DFT results

r2SCAN run on tetragonal LaMgCoAl2 (P4/mmm) finished: absorptive part of the interband relative permittivity at 3 eV = 17, absorptive part of the interband relative permittivity at 5 eV = 7.2
r2SCAN run on LaAu9In2 (R-3m) finished: absorptive part of the interband relative permittivity at 3 eV = 9.5, absorptive part of the interband relative permittivity at 5 eV = 5.9
r2SCAN run on hexagonal Hf5Sn3O (P63/mcm) finished: absorptive part of the interband relative permittivity at 3 eV = 14, absorptive part of the interband relative permittivity at 5 eV = 10
r²SCAN+rVV10 run on orthorhombic AgTeSe2 (Pmn21) finished: absorptive part of the interband relative permittivity at 0.5 eV = 6.0, absorptive part of the interband relative permittivity at 0.75 eV = 7.2, absorptive part of the interband relative permittivity at 1 eV = 5.8, absorptive part of the interband relative permittivity at 1.25 eV = 5.6, absorptive part of the interband relative permittivity at 1.5 eV = 5.9, absorptive part of the interband relative permittivity at 2 eV = 6.4